With r²SCAN, we obtain for the (100) surface of MgAg3 (I4/mmm) (4.1 Å film) (remark: doubtful: it includes the strain energy of another functional's geometry) a surface energy of 1.03 J/m2.

Calculations on the (001) AlSc2N3 surface (Immm, no. 71) (18.3 Å film) with LDA (remark: doubtful: it includes the strain energy of another functional's geometry) yield a surface energy of 3.03 J/m2.

With MACE-MPA-0+D3(BJ) (machine-learned potential), we obtain for the (10-10) WZ indium phosphide surface (7.3 Å film) a surface energy of 0.70 J/m2. In the lab, InP (F-43m) shows a surface energy of 0.86 J/m² (single crystal, (110) face, indentation bend fracture).

Calculations on the (100) Cu2As surface (P4/nmm, no. 129) (5.6 Å film) with r²SCAN yield a surface energy of 0.93 J/m2.

Calculations on the (001) NiPd surface (Pmmn, no. 59) (16.2 Å film) with vdW-DF-cx (remark: doubtful: it includes the strain energy of another functional's geometry) yield a surface energy of 2.23 J/m2.

With PBE+D3(BJ), we obtain for the (001) theta-aluminum oxide surface (21.9 Å film) (remark: doubtful: it includes the strain energy of another functional's geometry) a surface energy of 1.94 J/m2. Measurements on Al2O3 (phase not stated) find a mean surface energy of 0.905 J/m² (polycrystal).

With MACE-MPA-0 (machine-learned potential), we obtain for the (110) CsCl-type WTa surface (13.8 Å film) a surface energy of 2.95 J/m2.

With PBEsol, we obtain for the (100) surface of HfTiO4 (C2/m) (10.0 Å film) a surface energy of 1.27 J/m2.

Calculations on the (11-20) surface of YTaC2 (R-3m) (9.7 Å film) with RPBE (remark: doubtful: it includes the strain energy of another functional's geometry) yield a surface energy of 2.15 J/m2.

With PET-OMat-S (machine-learned potential), we obtain for the (100) WTaSi4 surface (Cmmm, no. 65) (9.1 Å film) a surface energy of 1.97 J/m2.

Calculations on the (110) calcium chloride surface (Fm-3m, no. 225) (11.7 Å film) with PBEsol yield a surface energy of 0.29 J/m2.

With PBE+D3(BJ), we obtain for the (100) Mg3SSeTe surface (Imm2, no. 44) (4.3 Å film) (remark: doubtful: it includes the strain energy of another functional's geometry) a surface energy of 0.57 J/m2.